{"compound": "the reaction MoI4(g) + 2 H2(g) → Mo(s) + 4 HI(g)", "method": "ωB97M(2) with measured sublimation enthalpies", "remark": "the same calculation in ωB97M-V missed its lab check", "reaction enthalpy at 298 K [eV]": 0.37}
{"compound": "the reaction Ru(acac)2(CO)2(g) → Ru(s) + Hacac(g) + 3 CH2CO(g) + CO(g)", "system": "Hacac: acetylacetone (enol), acac: acetylacetonate", "method": "ωB97M-V with measured sublimation enthalpies", "remark": "this method missed its lab check", "reaction enthalpy at 298 K [eV]": 4.17}
{"compound": "the reaction Rh(acac)(cod)(g) + 11 O2(g) → Rh(s) + 11 CO2(g) + 2 CO(g) + 19/2 H2(g)", "system": "acac: acetylacetonate, cod: 1,5-cyclooctadiene", "method": "ωB97M-V with measured sublimation enthalpies", "remark": "this method missed its lab check", "reaction enthalpy at 298 K [eV]": -43.23}
{"compound": "reaction IrCp(CO)2(g) + 15/2 H2(g) → Ir(s) + 2 CO(g) + 5 CH4(g)", "method": "ωB97M(2) with measured sublimation enthalpies", "remark": "the same calculation in ωB97M-V missed its lab check", "reaction enthalpy at 298 K [eV]": -3.95}